- gas-phase bond fission of AlCl₃ yielding AlCl₂ + Cl: CCSD(T)//ωB97X-D3(BJ) (remark: not checked against measurements) bond dissociation energy at 0 K 4.97 eV